Computed values

Q: What does DD-PBE0 on HSE06 geometries give for Li_{i}-Fe_{Ga} in β-Ga2O3 (space group C2/m, #12) (charge +1, spin 5/2, on the Ga site with 6 O at a mean 2.00 Å, about C1 symmetry, nucleus: O with 3 Ga at 1.87 to 2.08 Å and 1 Fe at 2.11 Å, 2.11 Å from the atom with the most spin)?
A: The isotropic ¹⁷O HFCC is -9.86 MHz, the uniaxial hyperfine constant b of the oxygen-17 nucleus (A∥ = a + 2b) is -2.80 MHz, the eQV_zz/h at the ¹⁷O nucleus is -2.53 MHz and the ∫(ρ↑ − ρ↓) dV over the atom's Voronoi cell is 0.077 electrons.

Task: estimate the r²SCAN+rVV10 result for the etch step (*Ge)2(*GeCl)SiCl + Cl2(g) → (*Ge)(*GeCl)SiCl2 + *GeCl (Cl2 breaking the Si-Ge back bond; Ge in place of three of the site's Si neighbours) on Cl-Si(100) surface (2×1, 1 Cl on each dimer atom) (simulation box with 1.18 nm² in-plane area) (remark: its k-points omit Γ, so the gap may be too wide).
Answer: highest occupied level of the slab relative to the vacuum level before reaction -6.22 eV, E_LUMO (slab, before reaction, vs. vacuum) -4.70 eV, E_HOMO − E_vac of the slab (after the step, any gaseous product desorbed) -6.26 eV and position of the slab's lowest empty electronic level after the step and loss of any gaseous product (vacuum level set to zero) -4.68 eV

Q: What does DD-PBE0 on HSE06 geometries give for Mn on Si's site in Si2N2O (space group Cmc21) (charge -1, spin 2, about C1 symmetry, nucleus: Si with 1 O at 1.64 Å and 3 N at 1.68 to 1.74 Å, 3.16 Å from the atom with the most spin) (remark: the isotropic part lacks core polarization)?
A: The isotropic ²⁹Si hyperfine parameter A_iso is -4.09 MHz and the b(²⁹Si) (A∥ = a + 2b) is -0.59 MHz.

Q: What does RPBE//r²SCAN+rVV10 give for the etch step (*Ge)2(*GeH)Ge(SH) + HF(g) + HF(g) → (*Ge)2(*GeH)GeF + HF(g) + H2S(g) (HF replacing SH, with a second HF as the proton's relay) on germanium (100)-(2×1) whose dimers each hold one SH and one hydrogen, with all SH on the same side of the row (site Ge, bonds at the start: S 2.26 Å, Ge 2.45 Å, Ge 2.46 Å, Ge 2.50 Å, 1.28 nm² cell) (remark: r2SCAN+rVV10 missed its lab check on barriers)?
A: The intrinsic activation energy (relative to the adsorbed reactant) is 0.74 eV and the overall activation barrier including product desorption (maximum energy increase from any state to a subsequent one) is 0.74 eV.

Q: What does r²SCAN give for Vac_{O}-Mg_{Al} in rhombohedral AlLaO3 (charge-state-specific ground-state geometry) (remark: rough, as the host's stress is far from linear; not checked against measurements)?
A: The Ω_rel for q = -1 with EF at the valence-band maximum is 4.8 Å³, the relaxation volume at charge -1, Fermi level at the bottom of the conduction band is 5.7 Å³, the slope of defect formation energy vs. (001) biaxial tensile strain, charge state -1, Fermi level at VBM is -89 meV/%, the strain derivative of the defect formation energy for uniaxial stress along [100] (tensile strain positive), charge state -1, EF at the VBM, minimum over defect orientations is -77 meV/% and the upper limit over orientations of the formation energy vs. tensile strain slope, uniaxial stress along [100], charge -1, Fermi energy at the valence band edge is 8 meV/%.

Q: What does r²SCAN+rVV10 give for a top Zr atom (originally bonded to 6 F; already out on the surface, 6.4 Å from its lattice site) carrying 2 Cl (the surface has 2 F fewer) on fluorinated monoclinic ZrO2(-111), with 18.0 F per nm² (in a rebuilt form of the surface, 1.33 nm² cell) (remark: the surface has many rebuilt forms, and lower ones may exist; the surface is metastable, as it has a lower form)?
A: The net Bader charge on the Zr atom is 2.65 e, the net Bader charge of all ligands is -1.21 e, the outward displacement of the Zr atom is 0.01 angstrom, the shortest Zr–surface bond length is 2.19 angstrom and the number of surface bonds retained by the Zr atom is 3.

Q: What does harmonic transition-state theory on optB88-vdW//rev-vdW-DF2 give for SiH3N(CH3)2* dissociation into SiH2N(CH3)2* and H* on the Si-terminated (112) surface of tetragonal WSi2 with 18.5 preadsorbed W atoms per nm² (slab area 1.24 × 10⁻¹⁴ cm² per cell) (remark: the same calculation in rev-vdW-DF2 missed its lab check on clean surfaces' barriers; a pose with a barely broken bond is lower; an adsorbed state may be short-lived; it may split as it lands; the saddle has no imaginary mode on a rigid slab; the layer is metastable; may be too fast, as any rise to the separated fragments isn't counted)?
A: The log10 kf(200 °C) in s⁻¹ is 11.7, the log10 kf(300 °C) in s⁻¹ is 12.0 and the log10 kf(400 °C) in s⁻¹ is 12.1.

Task: estimate the G0W0@ωB97X-D3(BJ)//ωB97X-D3(BJ) result for gaseous Ta(NtBu)(NH2) (name: amido(tert-butylimido)tantalum) (remark: not checked against measurements).
Answer: EB of occupied level 7 (numbered from the HOMO, degenerate levels grouped) 13.8 eV, EB of occupied level 8 (numbered from the HOMO, degenerate levels grouped) 13.9 eV, EB of occupied level 9 (numbered from the HOMO, degenerate levels grouped) 15.1 eV, EB of occupied level 10 (numbered from the HOMO, degenerate levels grouped) 15.3 eV, EB of occupied level 11 (numbered from the HOMO, degenerate levels grouped) 16.8 eV and EB of occupied level 12 (numbered from the HOMO, degenerate levels grouped) 17.5 eV

Q: What does ωB97M-V/C-PCM//B3LYP-D4 give for the aqueous cleavage of the Si-O bond of SiF3-OAl(OH)3⁻ (a cluster model of a silicate of Al) by OH⁻ (3 further explicit waters, etchant at 1 mol/L, associative path) (remark: this method missed its lab check; continuum solvation is poor at so high a charge; the metal has fewer neighbors than in many solids, so may react far more easily than its film; the metal may hold too few waters; forms with a further bridge, which can be much lower, were left out)?
A: The activation free energy at 25 °C (largest rise from the reactants or any earlier minimum) is 66.4 kJ mol⁻¹ and the log10 of the Eyring rate constant per bond (s⁻¹) at 25 °C and 1 M etchant is 1.2.

Q: What does BEEF-vdW on rev-vdW-DF2 geometries give for an ordered monolayer of the thiol C6H5F9S (R-SH → RS* + H*, R = 1H,1H,2H,2H-perfluorohexyl, H* on a surface anion) on unpassivated (10-10) face of wurtzite ZnO (2.98 molecules per square nanometre, with 1 in the computational cell) (remark: this kind of calculation missed its lab check; such changes were mostly too negative)?
A: The ΔΦ (vacuum level shift, no band bending) is 0.31 eV.

Q: What does LC-ωPBE-D3(BJ)/SMD//B3LYP-D4 give for H3O⁺-assisted Si–C bond cleavage by HF in the low-k organosilicate cluster model Si(OH)2F-CH3 in aqueous solution (3 extra explicit H2O, [preassociated etchant] = 1 M, associative mechanism) (remark: this method missed its lab check)?
A: The relative Gibbs energy of the pre-reactive complex (25 °C, separated reactants as zero) is 26.7 kJ mol⁻¹, the Gibbs free energy of the first transition state (Si-F bond formation and H transfer) relative to the separated reactants at 25 °C is 63.6 kJ mol⁻¹, the ΔG(separated reactants → intermediate adduct) at 25 °C is 47.1 kJ mol⁻¹, the G_rel(TS2) at 25 °C (Si–C bond rupture and H transfer, separated reactants = 0) is 154.4 kJ mol⁻¹ and the Gibbs free energy change from the separated reactants to the product complex at 25 °C is -67.2 kJ mol⁻¹.

Task: estimate the GGA-PBEsol result for the band of the C-H stretch of CH3 bonded to Al and Mo (the lower in wavenumber of 2 such; one mode per cell) at the reacting site after the step AlHMe2 → AlMe2* + H* on Mo(110) (clean) (computational cell 1.1 nm² in area) (remark: such values missed their lab check in r2SCAN+rVV10; the product may have lower forms).
Answer: harmonic wavenumber 2562 cm-1